| Crystal | Symmetry | Method | Remark | Mixing energy relative to HgCN2 and HgCP2 in the P21/c structure [meV/atom] |
|---|---|---|---|---|
| HgCPN | P21/m | HSE | doubtful: it includes the strain energy of another functional's geometry | -244.8 |